First-principles data

Task: estimate the PW91 result for GeN₈Si₃Sn₂ (Pm, no. 6).
Answer: formation energy -0.40 eV per atom

Q: What does DFT (PBEsol) give for Mo2C (Pbcn) (remark: doubtful: it includes the strain energy of another functional's geometry)?
A: The formation energy is -0.21 eV per atom.
Experiment gives it a formation enthalpy of -52.3 kJ/mol (orthorhombic, 298 K).

Q: What does LAK give for InO₇ScSi₂ (C2, no. 5) (remark: doubtful: it includes the strain energy of another functional's geometry)?
A: The formation energy is -3.06 eV per atom.

Task: estimate the r²SCAN+rVV10 result for InGaSe2 (Cm) (remark: doubtful: it relaxed to a cell whose proportions differ from the given one's by over 8%).
Answer: formation energy -0.59 eV per atom

Q: What does DFT (PBE) give for S₅Te₃VZr (P1, no. 1) (remark: doubtful: this method may have relaxed the cell to another structure than the given one)?
A: The formation energy is -0.63 eV per atom.

Q: What does DFT (PBE) give for Ge₂SeSn₂Te₃ (Cm, no. 8)?
A: The formation energy is -0.25 eV per atom.

Task: estimate the vdW-DF2 result for an atomically thin sheet of MoNbSe₄ (Pmmn, no. 59) (1-layer-thick film) (remark: doubtful: it includes the strain energy of another functional's geometry).
Answer: formation energy -0.48 eV per atom

Task: estimate the r²SCAN+D4 result for an atomically thin sheet of skippenite (Bi₂Se₂Te) (R-3m, no. 166) (1-layer-thick film) (remark: doubtful: it includes the strain energy of another functional's geometry).
Answer: formation energy -0.31 eV per atom